ordered Mg2In0.5Ga2.5 (P4/mmm)
functional: r²SCAN
resistivity times mean free path along worst axis: 10.9 ×10⁻¹⁶ Ω m²

ZrNiAs (Pnma)
functional: r²SCAN
resistivity times mean free path along worst axis: 27.8 ×10⁻¹⁶ Ω m²

LaMgCu2 (Pmmn)
functional: r²SCAN
resistivity times mean free path along worst axis: 21.4 ×10⁻¹⁶ Ω m²

RhMg4Ca (Pmma)
functional: r²SCAN
resistivity times mean free path along worst axis: 21.4 ×10⁻¹⁶ Ω m²

Ir4Sc5Si10 (P4/mbm)
functional: r²SCAN
resistivity times mean free path along worst axis: 45.2 ×10⁻¹⁶ Ω m²

Hf3Pd4As4 (Pm)
functional: r²SCAN
resistivity times mean free path along worst axis: 358 ×10⁻¹⁶ Ω m²

AlPt3V12 (Pmmm)
functional: r²SCAN
resistivity times mean free path along worst axis: 27.0 ×10⁻¹⁶ Ω m²

Ga3RuSc2 (R-3m)
functional: r²SCAN
resistivity times mean free path along worst axis: 15.2 ×10⁻¹⁶ Ω m²

Sc16O15 (R-3m)
functional: r²SCAN
resistivity times mean free path along worst axis: 14.9 ×10⁻¹⁶ Ω m²

Rh6TiMg5 (Cmmm)
functional: r²SCAN
resistivity times mean free path along worst axis: 11.8 ×10⁻¹⁶ Ω m²

Ca3Rh2As2 (Pbcm)
functional: r²SCAN
resistivity times mean free path along worst axis: 215 ×10⁻¹⁶ Ω m²

Zn11RhSr (C2/m)
functional: r²SCAN
resistivity times mean free path along worst axis: 21.1 ×10⁻¹⁶ Ω m²

Ga5MnSc6 (Immm)
functional: r²SCAN
resistivity times mean free path along worst axis: 22.1 ×10⁻¹⁶ Ω m²
spin polarisation of current: 46 %

ScGeTe3 (P21/m)
functional: r2SCAN+rVV10
resistivity times mean free path along worst axis: 69.0 ×10⁻¹⁶ Ω m²

CePt2Al2 (P4/nmm)
functional: r²SCAN
resistivity times mean free path along worst axis: 34.9 ×10⁻¹⁶ Ω m²

Mn4Sc2Si5 (Ibam)
functional: r²SCAN
resistivity times mean free path along worst axis: 121 ×10⁻¹⁶ Ω m²

CoFe3 (P4/nmm)
functional: r²SCAN
resistivity times mean free path along worst axis: 12.3 ×10⁻¹⁶ Ω m²
spin polarisation of current: 72 %

Ca3Pt2 (R-3)
functional: r²SCAN
resistivity times mean free path along worst axis: 38.2 ×10⁻¹⁶ Ω m²

CuPt6CaB2 (P6/mmm)
functional: r²SCAN
resistivity times mean free path along worst axis: 15.6 ×10⁻¹⁶ Ω m²

RuFeTi6 (I4/mmm)
functional: r²SCAN
resistivity times mean free path along worst axis: 18.8 ×10⁻¹⁶ Ω m²

TiLaN2 (Pmmn)
functional: r²SCAN
resistivity times mean free path along worst axis: 21.2 ×10⁻¹⁶ Ω m²

Fe2PuGeC (Cmcm)
functional: r²SCAN
resistivity times mean free path along worst axis: 78.6 ×10⁻¹⁶ Ω m²

Ga4Pd5Ba2 (Fmmm)
functional: r²SCAN
resistivity times mean free path along worst axis: 33.0 ×10⁻¹⁶ Ω m²

CuGe3Se4 (Pmn21)
functional: r²SCAN
resistivity times mean free path along worst axis: 741 ×10⁻¹⁶ Ω m²

Ir2Co (P-3m1)
functional: r²SCAN
resistivity times mean free path along worst axis: 11.1 ×10⁻¹⁶ Ω m²

Ni3P (Pnma)
functional: r²SCAN
resistivity times mean free path along worst axis: 24.7 ×10⁻¹⁶ Ω m²

ordered LaGa1.5Al1.5 (Pm)
functional: r²SCAN
resistivity times mean free path along worst axis: 38.8 ×10⁻¹⁶ Ω m²

Al3Zr10Sb3 (P-62m)
functional: r²SCAN
resistivity times mean free path along worst axis: 35.3 ×10⁻¹⁶ Ω m²

Hf4RuRh3 (P4/mmm)
functional: r²SCAN
resistivity times mean free path along worst axis: 8.45 ×10⁻¹⁶ Ω m²

SrNiPdGa2 (I-4m2)
functional: r²SCAN
resistivity times mean free path along worst axis: 14.8 ×10⁻¹⁶ Ω m²

YSc4O (Cmcm)
functional: r²SCAN
resistivity times mean free path along worst axis: 28.7 ×10⁻¹⁶ Ω m²

Sc5Cu2Al4 (Pbam)
functional: r²SCAN
resistivity times mean free path along worst axis: 65.9 ×10⁻¹⁶ Ω m²